rev-vdW-DF2 predicts that an ordered monolayer of the alcohol C10H5F17O (R-OH → RO* + ½ H2, R = 1H,1H,2H,2H-perfluorodecyl) on (111) face of bare iridium (2.24 molecules per square nanometre, with 1 in the computational cell) (remark: not checked against measurements) has a substrate workfunction (WF) before SAM deposition of 5.79 eV.
r2SCAN+rVV10 on rev-vdW-DF2 geometries gives an ordered monolayer of the phosphonic acid C6H7O3P (R-PO(OH)2 → RPO3* + H2, R = phenyl) on bare Al(111) (4.15 molecules per nm², 2 per cell) (remark: not checked against measurements) a substrate workfunction (WF) before SAM deposition of 4.15 eV.
optB88-vdW on rev-vdW-DF2 geometries gives an ordered monolayer of the amine C12H27N (R-NH2 → RNH2*, R = dodecyl) on bare (110) surface of RuO₂ (5.1 molecules per square nanometre, with 2 in the computational cell) (remark: not checked against measurements; r2SCAN+rVV10's magnetism here may be an artefact; noisy by about 0.05 eV) a substrate workfunction (WF) before SAM deposition of 5.75 eV.
r2SCAN+rVV10 on rev-vdW-DF2 geometries gives an ordered monolayer of the phosphonic acid C18H39O3P (R-PO(OH)2 → RPO3H* + ½ H2, R = octadecyl) on (110) face of bare copper (3.72 molecules per square nanometre, with 1 in the computational cell) (remark: not checked against measurements) a substrate workfunction (WF) before SAM deposition of 4.55 eV.